{"compound": "H/Ge(110) at a coverage of one H on every top-layer Ge atom", "system": "etch step (*Ge)(*GeH)2Ge(CH3) + HF(g) → (*Ge)(*GeH)GeF(CH3) + *GeH2 (HF breaking the Ge-Ge chain bond), lateral cell size: 1.36 nm²", "method": "r2SCAN+rVV10", "bond length d_Ge–F in the product for the bond formed in the reaction [Å]": 1.80, "bond length d_Ge–H in the product for the bond formed in the reaction [Å]": 1.53}